- CsRb3C4O4 (Amm2): vdW-DF-C09 (remark: doubtful: it includes the strain energy of another functional's geometry) energy of mixing ΔE_mix (reference states: CsCO and RbCO, both in space group I4/mmm) 6.796 meV/atom